DFT results

1. surface reaction (CH3)2NNH2_ads → N(CH3)2_ads + NH2_ads on Rh(111) with a F precoverage of 9.9 × 10¹⁴ atoms/cm², surface cell area 1.01 nm²: r2SCAN+rVV10//rev-vdW-DF2 (remark: the same calculation in rev-vdW-DF2 missed its lab check on clean surfaces' barriers; the barrier may be too high, as the path starts above the reactants' lowest state; any barrier to entering the layer is left out; the slab's lower magnetic state isn't used) energy of the transition state relative to the gas-phase reactant -1.90 eV
2. loss of one O atom from adsorbed HCHO to the Mo(110) surface, leaving CH2* and O*, at a C6H6 precoverage of 1.7 per nm², surface cell area 1.75 nm²: r2SCAN+rVV10//rev-vdW-DF2 (remark: the same calculation in rev-vdW-DF2 missed its lab check on clean surfaces' barriers; any barrier to entering the layer is left out) energy of the transition state relative to the gas-phase reactant -2.18 eV
3. surface reaction HI_ad → H_ad + I_ad on Ru(0001) in the presence of 11.8 preadsorbed F per nm², surface cell area 1.02 nm²: RPBE//rev-vdW-DF2 (remark: any barrier to entering the layer is left out) energy of the transition state relative to the gas-phase reactant 1.06 eV